First-principles data

Formula, Symmetry, System, Theory, Remark, Result
monoclinic zirconium oxide, No. 14, "complex of an interstitial hydrogen atom and silicon replacing zirconium, in its lowest form at each charge", HSE06 hybrid DFT, not checked against measurements, "variation in defect formation energy with Fermi level at the top of the valence band, charge state +1, isotropic volume change of -1.5% 84 meV; variation in defect formation energy with Fermi level at the top of the valence band, charge state +1, isotropic volume change of +1.5% -106 meV; formation energy at -2% (001) biaxial strain relative to the unstrained crystal, charge state +1, Fermi level at the valence band maximum -364 meV; formation energy at +2% (001) biaxial strain relative to the unstrained crystal, charge state +1, Fermi level at the valence band maximum 24 meV; ΔEf (q = +1, EF = E_VBM) at -1% strain under uniaxial stress along [100] -69 meV; ΔEf (q = +1, EF = E_VBM) at +1% strain under uniaxial stress along [100] 64 meV"
C16 copper dialuminide, -, aluminum vacancy, DFT (PBEsol), not checked against measurements, change in defect formation energy at -1.5% volumetric strain under hydrostatic deformation -51 meV; change in defect formation energy at +1.5% volumetric strain under hydrostatic deformation 44 meV; E_f(ε) − E_f(0) for biaxial strain ε = -2% in the (001) plane -50 meV; E_f(ε) − E_f(0) for biaxial strain ε = +2% in the (001) plane -31 meV; ΔEf at -1% strain under uniaxial stress along [100] -6 meV; ΔEf at +1% strain under uniaxial stress along [100] -2 meV
diamond cubic silicon, -, "iron on a lattice site, in its lowest form at each charge", HSE06 hybrid DFT, -, "variation in defect formation energy with Fermi level at the top of the valence band, charge state +1, isotropic volume change of -1.5% 17 meV; variation in defect formation energy with Fermi level at the top of the valence band, charge state +1, isotropic volume change of +1.5% -20 meV; ΔEf at -2% biaxial strain in the (001) plane, lowest-energy defect orientation, q = +1, EF = E_VBM -134 meV; ΔE_form (-1% strain, uniaxial stress ∥ [110], q = +1, EF at VBM, most stable orientation) 29 meV; ΔE_form (+1% strain, uniaxial stress ∥ [110], q = +1, EF at VBM, most stable orientation) -25 meV"
HfZrO4, Pc, "Al on Hf's site next to F on O's site, an ordered alloy, in its lowest form at each charge", HSE06 hybrid DFT, the supercell may bias an open shell's anisotropy; not checked against measurements, "variation in defect formation energy with Fermi level at the top of the valence band, charge state -1, isotropic volume change of -1.5% 14 meV; variation in defect formation energy with Fermi level at the top of the valence band, charge state -1, isotropic volume change of +1.5% -23 meV; formation energy at +2% (001) biaxial strain relative to the unstrained crystal, charge state -1, Fermi level at the valence band maximum -84 meV; ΔEf (q = -1, EF = E_VBM) at -1% strain under uniaxial stress along [100] -4 meV; ΔEf (q = -1, EF = E_VBM) at +1% strain under uniaxial stress along [100] -12 meV"
β-Ga2O3, C2/m, "C on O's site next to Mg on Ga's site, in its lowest form at each charge", HSE06 hybrid DFT, the supercell may bias an open shell's anisotropy; not checked against measurements, "change in defect formation energy at -1.5% volumetric strain under hydrostatic deformation, charge state 0 102 meV; change in defect formation energy at +1.5% volumetric strain under hydrostatic deformation, charge state 0 -108 meV; change in defect formation energy at -2% biaxial strain in the (001) plane for charge state 0 113 meV; change in defect formation energy at +2% biaxial strain in the (001) plane for charge state 0 -132 meV; change in defect formation energy at -1% strain under uniaxial stress along [100], charge state 0 -28 meV; change in defect formation energy at +1% strain under uniaxial stress along [100], charge state 0 32 meV"
rutile stannic oxide, No. 136, "arsenic replacing tin, in its lowest form at each charge", HSE06 hybrid DFT, not checked against measurements, "variation in defect formation energy with Fermi level at the top of the valence band, charge state +1, isotropic volume change of -1.5% -208 meV; variation in defect formation energy with Fermi level at the top of the valence band, charge state +1, isotropic volume change of +1.5% 194 meV; formation energy at -2% (001) biaxial strain relative to the unstrained crystal, charge state +1, Fermi level at the valence band maximum -308 meV; formation energy at +2% (001) biaxial strain relative to the unstrained crystal, charge state +1, Fermi level at the valence band maximum 206 meV; ΔEf (q = +1, EF = E_VBM) at -1% strain under uniaxial stress along [100] -30 meV; ΔEf (q = +1, EF = E_VBM) at +1% strain under uniaxial stress along [100] 26 meV"
monoclinic hafnium dioxide, No. 14, "complex of an interstitial nitrogen atom and an interstitial nitrogen atom, in its lowest form at each charge", HSE06 hybrid DFT, not checked against measurements, "change in defect formation energy at -1.5% volumetric strain under hydrostatic deformation, charge state 0 234 meV; change in defect formation energy at +1.5% volumetric strain under hydrostatic deformation, charge state 0 -214 meV; change in defect formation energy at -2% biaxial strain in the (001) plane for charge state 0 236 meV; change in defect formation energy at +2% biaxial strain in the (001) plane for charge state 0 -244 meV; change in defect formation energy at -1% strain under uniaxial stress along [100], charge state 0 43 meV; change in defect formation energy at +1% strain under uniaxial stress along [100], charge state 0 -37 meV"
hexagonal lanthanum(III) oxide, -, "manganese replacing lanthanum, in its lowest form at each charge", HSE06 hybrid DFT, the supercell may bias an open shell's anisotropy; not checked against measurements, "variation in defect formation energy with Fermi level at the top of the valence band, charge state -1, isotropic volume change of -1.5% -26 meV; variation in defect formation energy with Fermi level at the top of the valence band, charge state -1, isotropic volume change of +1.5% 6 meV; formation energy at -2% (001) biaxial strain relative to the unstrained crystal, charge state -1, Fermi level at the valence band maximum -253 meV; formation energy at +2% (001) biaxial strain relative to the unstrained crystal, charge state -1, Fermi level at the valence band maximum 46 meV; ΔE_form (-1% strain, uniaxial stress ∥ [100], q = -1, EF at VBM, most stable orientation) -53 meV; ΔE_form (+1% strain, uniaxial stress ∥ [100], q = -1, EF at VBM, most stable orientation) -7 meV"